{"compound": "amorphous In-Ga-Zn oxide (In:Ga:Zn = 2:1:2)", "system": "Zn atom (neighbours O at 1.91, 1.93 and 2.05 Å; H at 1.70 Å; nearest metal Zn at 2.52 Å; 1.7 Å from the defect) at an O vacancy holding one H (charge +1; as H on metal; the missing O was bonded to 1 In and 3 Zn; nearest metals Zn at 1.9 Å, Zn at 2.3 Å, Zn at 2.5 Å, In at 2.8 Å and Zn at 3.8 Å)", "method": "HSE06 on r²SCAN geometries", "remark": "such values missed their lab check; a learned potential made the glass; the sign means little, as η is near 1", "zinc-67 quadrupolar coupling C_Q [MHz]": -21.1, "EFG asymmetry parameter η": 0.95}
{"compound": "In-Ga-Zn oxide (amorphous, 1:3:6 metal atomic ratio)", "system": "Zn atom (neighbours O at 1.98, 2.00 and 2.05 Å; H at 1.62 Å; nearest metal Zn at 3.00 Å; 1.62 Å from the defect) at an O vacancy with one H 2.9 Å away (charge -1; as H on metal; the missing O was bonded to 1 Ga and 2 Zn; the metals nearest to the vacant site are Ga at 1.5 Å, Zn at 1.7 Å, Zn at 1.8 Å, Zn at 2.7 Å and Ga at 3.3 Å)", "method": "r2SCAN", "remark": "such values missed their lab check; a learned potential made the glass; metals trap two of the electrons, and in HSE06 such forms are almost never as stable as charge +1", "zinc-67 quadrupolar coupling C_Q [MHz]": 17.8, "EFG asymmetry parameter η": 0.45}
{"compound": "amorphous Ga-Zn-O with Ga:Zn = 1:1", "system": "Zn atom (bonded to 3 O; to 4 O without the defect; 1.61 Å from the defect) at an O vacancy (charge 0; the missing O was bonded to 1 Ga and 3 Zn; nearest metals Zn at 1.6 Å, Ga at 1.6 Å, Zn at 1.8 Å, Ga at 3.0 Å and Zn at 3.0 Å)", "method": "HSE06 on r²SCAN geometries", "remark": "such values missed their lab check; a learned potential made the glass", "zinc-67 quadrupolar coupling C_Q [MHz]": -15.0}
{"compound": "amorphous In-Ga-Zn oxide (In:Ga:Zn = 1:4:1)", "system": "Zn atom (bonded to 5 O; 2.66 Å from the defect) at an O vacancy holding two H (charge +2; as one H on metal and a hydroxyl; the missing O was bonded to 3 Ga and 1 Zn; nearest metals Ga at 1.8 Å, Ga at 2.0 Å, Ga at 2.4 Å, Zn at 2.7 Å and Ga at 3.5 Å)", "method": "LAK on r²SCAN geometries", "remark": "such values missed their lab check; a learned potential made the glass", "zinc-67 quadrupolar coupling C_Q [MHz]": -28.9}